Computed values

Calculations on Ca5Te4S [I-4m2, tetragonal] with HSEsol, of the electrons alone, at long wavelengths yield a linear birefringence of 0.033 and a refr. index of 2.078.

With HSE06, on the structure from r²SCAN+U, of the electrons alone, at long wavelengths, we obtain for Mo2CaO4 [Fd-3m, cubic] a linear birefringence of 0.000 and a refr. index of 2.104.

Calculations on Zr3Sr4O10 [Fmm2, orthorhombic] with r²SCAN, of the electrons alone, at long wavelengths yield a linear birefringence of 0.011 and a refr. index of 2.009.

Calculations on rhombohedral BiAlO3 [R3c] with r²SCAN0, of the electrons alone, at long wavelengths yield a linear birefringence of 0.043 and a refr. index of 2.189.

Calculations on Mo3Li4O8 [C2, monoclinic] with HSE06, on the structure from r²SCAN+U, of the electrons alone, at long wavelengths yield a linear birefringence of 0.765 and a refr. index of 2.242.

With r²SCANh, of the electrons alone, at long wavelengths, we obtain for Zn2SrO3 [Cmc2_1, orthorhombic] a linear birefringence of 0.024 and a refr. index of 1.883.

With r²SCANh, of the electrons alone, at long wavelengths, we obtain for Bi2O3 [P-421c] a linear birefringence of 0.020 and a refr. index of 2.315. In the lab, Bi2O3 (monoclinic, P21/c) shows a refractive index of 2.45 (at 589 nm, only one index listed).

With r²SCANh, of the electrons alone, at long wavelengths, we obtain for W2Sb2O9 [Pbcn, orthorhombic] a linear birefringence of 0.138 and a refr. index of 2.248.